Calculations on the Ge recoil in Ge in #227 (single 13.1 eV recoil along [-1 -0.48 0.9] in a 144-atom cell at 0 K, 4-fold Ge coordination, launched 16° from the vector to a bonded neighbour, initial line of flight passing 0.7 Å from the Ge atom 2.4 Å ahead) with r2SCAN meta-GGA (remark: not checked against measurements) yield an energy stored in the relaxed damage of 6.19 eV. With HSE06 on r2SCAN geometries, we obtain for the N recoil in N4Si3 (β-Si3N4 structure, PKA off the threefold axes with 3 Si neighbors, 182-atom supercell, 0 K, recoil direction ~3° from [-1010] and 55° from the direction to a bonded neighbor, impact parameter 0.5 Å with the N atom 4.1 Å ahead, single trajectory, PKA energy 17.2 eV) (remark: not checked against measurements) an energy stored in the relaxed damage of 10.40 eV. With r2SCAN meta-GGA, we obtain for the O recoil in O2Si (alpha-quartz phase, 2 bonds to silicon, simulation cell of 180 atoms at 0 K, initial velocity roughly 3° from straight away from a bond partner, 43° from head-on to a bonded neighbour and 109° from c, Si atom 1.2 Å forward along the launch line and 1.1 Å off it, one run with recoil energy 18.8 eV) (remark: not checked against measurements) an energy stored in the relaxed damage of 8.23 eV. With r2SCAN molecular dynamics, we obtain for the C recoil in C in #227 (primary knock-on atom with 4 bonds to carbon, 0 K simulation cell of 184 atoms, launched roughly 3° off [100] and 52° from head-on toward a bonded neighbor, launch line passing 0.2 Å from the carbon atom 3.5 Å ahead) (remark: not checked against measurements) an energy stored in the relaxed damage (after a recoil of 35.7 eV) of 18.72 eV. With HSE06 on r2SCAN geometries, we obtain for the Mg recoil in MgO in #225 (single 81 eV recoil along [-1 -0.15 0.14] in a 184-atom cell at 0 K, 6-fold O coordination, launched 12° from the vector to a bonded neighbour, initial line of flight passing 0.4 Å from the O atom 2.0 Å ahead) (remark: not checked against measurements) an energy stored in the relaxed damage of 9.27 eV. Calculations on the C recoil in CSi in #186 (4H polytype, PKA on one of the inequivalent sites with 4 Si nearest neighbors, 192-atom supercell at 0 K, recoil along [0.59 -1 0.41 -0.04], 34° from the direction to a bonded neighbor, impact parameter 0.4 Å with the C atom 3.0 Å ahead) with r2SCAN molecular dynamics (remark: not checked against measurements) yield an energy stored in the relaxed damage (after a recoil of 29.7 eV) of 11.96 eV. Calculations on the As recoil in AsGa in #216 (PKA coordinated by 4 Ga, 144-atom supercell, 0 K, recoil direction [1 0.08 0.09], 55° from the direction to a bonded neighbor, impact parameter 1.5 Å with the Ga atom 4.5 Å ahead) with r2SCAN molecular dynamics (remark: not checked against measurements) yield an energy stored in the relaxed damage (after a recoil of 14.3 eV) of 7.17 eV. With RPBE on r2SCAN geometries, we obtain for the Ge recoil in GeSi in #216 (single 22.6 eV recoil along [-0.2 -1 -0.57] in a 144-atom cell at 0 K, 4-fold Si coordination, launched 29° from the vector to a bonded neighbour, initial line of flight passing 1.2 Å from the Si atom 2.1 Å ahead) (remark: not checked against measurements) an energy stored in the relaxed damage of 5.64 eV. With r2SCAN meta-GGA, we obtain for the Al recoil in Al2O3 (corundum-type, single 42.8 eV recoil event in a cell of 190 atoms at 0 K, primary knock-on atom bonded to 6 O, launched ~3° off [11-20] and 29° off the vector to a bonded neighbour, aimed to miss the Al atom 4.8 Å ahead by 0.2 Å) (remark: not checked against measurements) an energy stored in the relaxed damage of 6.00 eV. With HSE06 on r2SCAN geometries, we obtain for the Al recoil in AlN in #186 (wurtzite structure, bonded to 4 N, 192-atom cell at 0 K, kicked along [0.78 0.11 -0.89 -1], 52° from pointing at a bonded neighbour, on a line that passes 1.0 Å from the Al atom 4.2 Å ahead, one trajectory after a recoil of 42.8 eV) (remark: not checked against measurements) an energy stored in the relaxed damage of 11.34 eV.